DFT results

At the HSE06 (relaxed in HSE06) level, the Cl dopant at the O site of amorphous In-Ga-O with cation ratio In:Ga = 1:2 (remark: a learned potential made the glass; not checked against measurements) shows a standard deviation over sites of the Fermi level, counted upwards from the conduction band minimum, at which the ion takes two electrons and parts into a neutral O vacancy and a distant ion (charge +1) of 0.38 eV.